Calculated properties

compound & system & functional & remark & reaction energy [eV] \\
\hline
C adatom sitting over a second-layer C, with a dangling bond and three Si back-bonds, near the SiO$_{2}$ interface on polar 4H-SiC faces & 0.5 Å into the amorphous SiO2 from interface 1, the Si face, (0001), of 4H-SiC against SiO2, total charge +1, reaction: among the atoms of C-H + H on an anion, a step that breaks C-H and C-H and forms C-C, Si-C and H-H & HISS & one path at one site in one model; the same calculation in HSE06 missed its lab check & 2.16 \\